{"compound": "VCr2C2", "space_group": "Cmcm", "system": "(130) surface, sites: 1", "method": "RPA, on RPBE's structures", "E_ads(H) from the RPA [eV]": -0.46}
{"compound": "B3PtTi2", "space_group": "P-3m1, No. 164", "system": "(0001) face, sites: 1", "method": "RPA, on RPBE's structures", "E_ads(H) from the RPA [eV]": 0.05, "E_ads^RPA(OH) [eV]": 0.74, "RPA adsorption energy of H relative to that of OH [eV]": -0.69}
{"compound": "C2TiW", "space_group": "R-3m, No. 166", "system": "(10-14) face, sites: 1", "method": "RPA, on RPBE's structures", "E_ads(H) from the RPA [eV]": 0.01}
{"compound": "PdCu2Zn", "space_group": "P4/mmm", "system": "(111) surface, sites: 1", "method": "RPA, on RPBE's structures", "E_ads(H) from the RPA [eV]": -0.41}
{"compound": "CsCl-type LiAu", "space_group": "Pm-3m", "system": "(110) surface, sites: 1", "method": "RPA, on RPBE's structures", "remark": "relaxed again to a volume 8% larger than its try's", "E_ads(H) from the RPA [eV]": -0.03, "E_ads(S) from the RPA [eV]": -1.18, "E_ads(H) − E_ads(S) (RPA) [eV]": 1.15}
{"compound": "Ni2PtSi6", "space_group": "C2/c, No. 15", "system": "(0 0 1) face, sites: 2", "method": "RPA, on RPBE's structures", "E_ads(H) from the RPA [eV]": -0.24, "E_ads^RPA(CO) [eV]": 0.22, "RPA adsorption energy of H relative to that of CO [eV]": -0.46}
{"compound": "CaNi5", "space_group": "P6/mmm, No. 191", "system": "(0001) face, sites: 1", "method": "RPA, on RPBE's structures", "E_ads(H) from the RPA [eV]": -0.71, "E_ads(S) from the RPA [eV]": -2.60, "E_ads(H) − E_ads(S) (RPA) [eV]": 1.90}
{"compound": "ordered TiGe0.5Si1.5", "space_group": "Amm2, No. 38", "system": "(1 1 3) face, sites: 1", "method": "RPA, on RPBE's structures", "E_ads(H) from the RPA [eV]": -0.20}
{"compound": "CHf2N", "space_group": "R-3m, No. 166", "system": "(10-14) face, sites: 1", "method": "RPA, on RPBE's structures", "E_ads(H) from the RPA [eV]": 0.19}
{"compound": "O4TaV", "space_group": "P2/c, No. 13", "system": "(0 1 0) face, sites: 1", "method": "the study of adsorption in the RPA (on RPBE's orbitals and r2SCAN+rVV10's structures)", "E_ads(H) from the RPA [eV]": 0.40}
{"compound": "LaSn6Y", "space_group": "Fm-3m, No. 225", "system": "(1 1 1) face, sites: 1", "method": "RPA, on RPBE's structures", "E_ads(H) from the RPA [eV]": 0.37, "E_ads^RPA(CO) [eV]": -0.64, "RPA adsorption energy of H relative to that of CO [eV]": 1.00}
{"compound": "Ag5Cu", "space_group": "P-62m, No. 189", "system": "(11-21) face, sites: 1", "method": "RPA, on RPBE's structures", "remark": "relaxed again to a volume 8% larger than its try's", "E_ads(H) from the RPA [eV]": -0.02, "E_ads^RPA(CO) [eV]": -0.67, "RPA adsorption energy of H relative to that of CO [eV]": 0.65}